DFT results

In-Ga-Zn oxide (amorphous, 2:3:1 metal atomic ratio), In atom (with a share of the trapped electrons; neighbours O at 2.17, 2.20 and 2.29 Å; nearest metal In at 2.92 Å; 4.08 Å from the defect) at an O vacancy holding one H (charge -1; as H on metal; the missing O was bonded to 2 In and 2 Ga; nearest metals Ga at 1.8 Å, In at 2.4 Å, Ga at 2.5 Å, In at 3.1 Å and In at 3.3 Å) | HSE06 ΔSCF on r²SCAN geometries (remark: not checked against measurements; a learned potential made the glass; it may ionize in a larger cell; metals trap two of the electrons, and in HSE06 such forms are almost never as stable as charge +1; without the cell's charged background, about 0.2 eV higher per unit of positive charge) | core-electron binding energy shift ΔCEBE of In 3d from the In mean in the defect-free film: -0.63 eV
a-In<sub>2</sub>O<sub>3</sub>, In atom (with a share of the trapped electrons; neighbours O at 2.21, 2.23, 2.26, 2.26 and 2.53 Å; nearest metal In at 3.12 Å; 1.76 Å from the defect) at an O vacancy (charge 0; the missing O was bonded to 4 In; nearest metals In at 1.8 Å, In at 1.9 Å, In at 2.2 Å, In at 2.9 Å and In at 3.5 Å) | r²SCAN ΔSCF (remark: not checked against measurements; a learned potential made the glass; it may ionize in a larger cell) | core-electron binding energy shift ΔCEBE of In 3d from the In mean in the defect-free film: -0.12 eV